At the r2SCAN+D3(BJ) level, monoclinic ZrPt₂SSe₅ in No. 8 shows a volume of 22.4 Å3/atom.
According to r²SCAN, orthorhombic CuCoSnSe₄ in No. 74 has a VRH shear modulus G of 39.96 GPa, a Young's modulus (Voigt–Reuss–Hill average) of 102.5 GPa, a Poisson's ratio (Voigt–Reuss–Hill average) of 0.283, a longitudinal wave velocity of the polycrystalline aggregate of 4.569 km/s and a transverse acoustic velocity vT in polycrystalline form of 2.513 km/s.
At the GGA-PBEsol level, In4Ga3AlP8 in P-4m2 (remark: doubtful) shows an absorption index k at 589 nm of 0.373 and a refractive index at a wavelength of 193 nm of 1.197.
According to GGA-PBEsol, MgAg2SnTe4 in C2 has a calculated VBM–CBM gap of 0.20 eV.
According to r²SCAN, tetragonal Sr₂Rh₄NiBi₃ in No. 115 (on the lattice of Sr2Rh4NiSb3) has a magnetization M of 0.11 μB/atom.
At the GGA-PBEsol level, trigonal Sr₂MgH₆ in No. 164 (+1% uniaxial strain along [11-20]) shows a hole conductivity effective mass (directional harmonic mean) of 0.456 m0, a strain energy of 0.282 meV per atom and a uniaxial tensile stress (negative in compression) of 0.895 GPa.
According to r²SCAN, tetragonal YFe₂Ge₂ in No. 139 (remark: doubtful: it relaxed to a cell whose proportions differ from the given one's by over 8%) has a volume of 16.7 Å3/atom.
According to GGA-PBEsol, BaAg2SiSe4 in I-42m (remark: doubtful: the gap is so narrow that the bands may be crossed or inverted) has a calculated minimum direct band gap of 0.874 eV.
At the EAM (force field) level, cubic PtNi₃Al₄ in No. 229 shows a volume of 13.4 Å3/atom.
According to GGA-PBEsol, trigonal Cu₂Ga₂Sn in No. 164 has a frequency of the lowest Γ-point optical mode (negative values denote imaginary frequencies) of 70.59 cm^-1.
At the r2SCAN+rVV10 level, monoclinic VSnSe₄ in No. 12 (on the lattice of VPtSe4) shows an average DOS within approximately ±0.2 eV of the Fermi level of 0.522 states/eV per atom, a DOS spin polarization near EF of 56.37 % and a maximum atom-resolved spin moment of 1.435 μB.
At the LDA level, cubic Np₃Tl in No. 221 shows an average DOS within approximately ±0.2 eV of the Fermi level of 3.536 states/eV per atom, a mean Fermi speed of 1.266 10⁵ m/s, a DOS spin polarization near EF of 24.71 % and a maximum atom-resolved spin moment of 2.320 μB.
At the HSE06 level, hexagonal CaCuBi in No. 194 (remark: doubtful: it includes the strain energy of another functional's geometry) shows a ΔEf of -0.61 eV per atom.
According to LDA, tetragonal Co₂FePtNi₂ in No. 99 has a magnetization M of 1.27 μB/atom.
At the HISS level, orthorhombic Y₆Au₄AlGa in No. 69 shows an average DOS within approximately ±0.4 eV of the Fermi level of 0.392 states/eV per atom.
At the revTPSS level, ZnAl2SnO6 in R3 (R3 order with 77% unlike pairs) (remark: doubtful: it includes the strain energy of another functional's geometry) shows a ΔEf of -2.28 eV per atom.
According to PET-OMAD-S (machine-learned potential), triclinic Cu₂B₂S₃Se in No. 1 has a transverse acoustic velocity vT in polycrystalline form of 3.598 km/s and a Debye temperature from elastic constants of 490.4 K.
At the SevenNet-0 (machine-learned potential) level, monoclinic Bi₄GeSe₃ in No. 13 (remark: doubtful: it relaxed to a cell whose proportions differ from the given one's by over 8%) shows a bulk modulus B0 of 51 GPa.
According to LDA, α-Ti₃AlC₂ (-3% biaxial strain in the (11-20) plane) has a calculated VBM–CBM gap of 0.00 eV. Measurements on unstrained Ti3AlC2 (MAX phase, P63/mmc) find a band gap of 0 eV (a metal, no gap).
According to r²SCAN, La2FeCoO6 in R-3 has an a-axis lattice constant of 5.491 Å, a lattice parameter c of 13.19 Å, a crystal density of 7.068 g cm⁻³ and a mean nearest-neighbour distance of 2.032 Å.
At the MACE-MPA-0 (machine-learned potential) level, trigonal CaZn₅O₆ in No. 156 shows a volume of 13.3 Å3/atom.
According to GGA-PBEsol, tetragonal Fe₆Pt₃PdNi₂ in No. 123 has a magnetization M of 1.61 μB/atom.
At the r²SCAN level, Y3PdAg2 in P4/mmm shows a bulk modulus B0 of 79 GPa.
According to r²SCAN, orthorhombic Pt₁₀InPb in No. 47 has a crystal density of 19.41 g cm⁻³, a mean nearest-neighbour distance of 2.797 Å, an a-axis lattice constant of 3.948 Å, a cell length b of 4.063 Å, a lattice parameter c of 12.12 Å and an average nearest-neighbor distance at the 12-coordinate In site of 2.827 Å.
At the r²SCAN level, Cd3Zn2Se3Te2 in Cm shows an a-axis lattice constant of 22.56 Å, a cell length b of 4.317 Å, a lattice parameter c of 6.097 Å, a crystal density of 5.569 g cm⁻³, a mean nearest-neighbour distance of 2.574 Å and a lattice angle β of the conventional cell of 105.4 degrees.
According to PET-OMat-S (machine-learned potential), tetragonal Mg₂Hg₃S₄Se in No. 119 has a frequency of the lowest Γ-point optical mode (negative values denote imaginary frequencies) of 26.17 cm^-1.
According to PET-OMat-S (machine-learned potential), Hg3Zn4S3Te4 in R3m has a stiffness matrix element C44 of 16.71 GPa, a Poisson's ratio (Voigt–Reuss–Hill average) of 0.324, a longitudinal wave velocity of the polycrystalline aggregate of 3.255 km/s, a transverse acoustic velocity vT in polycrystalline form of 1.660 km/s and a Debye temperature from elastic constants of 181.7 K.
At the HSE06 level, trigonal Sn₃MoSe₂Te₆ in No. 156 shows an average DOS within approximately ±0.4 eV of the Fermi level of 0.355 states/eV per atom.
According to v2-sregTM, InSb in Pmna (+3% uniaxial strain along [001], other dimensions held) has an average DOS within approximately ±0.4 eV of the Fermi level of 0.555 states/eV per atom.
According to r²SCAN, NaCuSe in P63/mmc has a calculated minimum direct band gap of 0.455 eV.
At the r²SCAN level, delta-Pd₂Al₃ shows a ΔEf of -0.81 eV per atom.
According to BEEF-vdW, orthorhombic ZrSe₃ in No. 63 (at 1 GPa) has a calculated minimum direct band gap of 0.654 eV.